Computed values

reaction Hf(HN(CH3)2)(N(CH3)2)(NH)* → Hf(N(CH3)2)(NH)* + HN(CH3)2* on Hf/N-terminated HfN(100) | rev-vdW-DF2 (remark: the program warned about an electronic state) | TS Hf···N distance (bond cleavage) 3.48 angstrom | abs(ν$_{imag}$) at the TS, rigid slab 65 1/cm | Bader charge on the adsorbate in the transition state (net) -0.58 e | zero-point energy correction to the forward activation energy -0.05 eV